When arsenic at the oxygen position (site 8 of 9) in Magnéli phase Ti5O9 (1-in-18 replacement) is calculated with DFT-PBEsol, the DOS near E_F (about ±0.4 eV) is 0.488 states/eV per atom, the net spin magnetization integrated over the cell is 0.000 Bohr magnetons and the largest local magnetic moment (spin contribution) is 0.000 Bohr magnetons.
When a neutral hydrogen interstitial defect in hexagonal CoPtNi6 (P-6m2) (24-atom simulation cell) is calculated with rMS-RPBEl, the DOS near E_F (about ±0.4 eV) is 1.244 states/eV per atom, the degree of spin polarisation around E_F is -67.66 %, the net spin magnetization integrated over the cell is 18.51 Bohr magnetons and the largest local magnetic moment (spin contribution) is 2.010 Bohr magnetons.
When monoclinic Ti4Si2CdSb5 (C2) (near pair) is calculated with DFT-PBEsol, the DOS near E_F (about ±0.4 eV) is 0.575 states/eV per atom and the pairwise interaction energy ΔE_int (positive = repulsive) is 0.299 eV.
We ran optB88-vdW on monoclinic MnRu15Si8 (Cm) and found that its DOS near E_F (about ±0.4 eV) is 0.791 states/eV per atom, its degree of spin polarisation around E_F is -0.60 % and its largest local magnetic moment (spin contribution) is 2.307 Bohr magnetons.
When tetragonal Pd7GaAs2Te2 (I4/mmm) is calculated with r2SCAN+SOC, the DOS near E_F (about ±0.4 eV) is 0.325 states/eV per atom.
We ran AM05 on a neutral native magnesium interstitial in tetragonal MgLa2Au3Ga4 (P-4m2) (30-atom simulation cell) and found that its DOS near E_F (about ±0.4 eV) is 0.436 states/eV per atom.
We ran DFT-HSE06 on monoclinic La8P4Se3 (C2/m) and found that its DOS near E_F (about ±0.4 eV) is 0.430 states/eV per atom.
When cobalt at the palladium position (next to 8 Mg, 1 Ni and 5 Pd) in tetragonal Mg5Pd4Ni (P4/mmm) (1-in-16 replacement) is calculated with r2SCAN+rVV10, the DOS near E_F (about ±0.4 eV) is 0.368 states/eV per atom.